Computed values

| formula | system | functional | remark | net Ir deposition per ALD cycle at 200 °C [atoms/nm²] |
|---|---|---|---|---|
| AB-type thermal ALD process for Ir on Ir(111) (A = Ir(C2H4)2Cp, B = H₂) | doses: 10 Pa for 2 s then 100 Pa for 10 s, with 5 s purges | a mean-field microkinetic model on rev-vdW-DF2 (worse than guessing on published processes) | this model missed its lab check; the model has no sink for the precursor's carbon, so any that stays limits growth; no growth of Ir, with solid C favoured; that may be false, as this functional puts deposition too far uphill; not yet steady | 0.0090 |